First-principles data

According to PBEsol on HSE06 geometries, Sc on Hf's site next to interstitial Cu in monoclinic HfO2 (space group P21/c) (charge +1, spin 1/2, about C1 symmetry, nucleus: Sc with 7 O at 2.05 to 2.33 Å and 1 Cu at 2.51 Å, part of the defect, 2.51 Å from the atom with the most spin) (remark: not checked against measurements) has a nuclear quadrupole coupling constant of ⁴⁵Sc of 12.1 MHz. At the PBEsol on HSE06 geometries level, the (Sc(Al) + Be(Al)) complex in 2H-AlN (charge +1, spin 1, about C1 symmetry, nucleus: Sc with 4 N at 2.02 to 2.14 Å, part of the defect, 3.77 Å from the atom with the most spin) (remark: not checked against measurements; not a gapped ground state in this method) shows a nuclear quadrupole coupling constant of ⁴⁵Sc of -12.0 MHz.